Formula & Symmetry & Functional & Result \\
\hline
RbScW2O8 & P-3m1 & r2SCAN meta-GGA & rubidium 4p occupation number per atom 6.0; mean energy of the filled rubidium 4p states measured from the valence band edge -7.93 eV; scandium 3d occupation number per atom 1.1; mean energy of the filled scandium 3d states measured from the valence band edge -2.75 eV; tungsten 5d occupation number per atom 3.2; mean energy of the filled tungsten 5d states measured from the valence band edge -3.31 eV \\
NaAlB14 & Imma & r2SCAN meta-GGA & electron effective mass along the a axis 0.31 m_e; electron effective mass along b 0.58 m_e; electron effective mass along c 1.4 m_e \\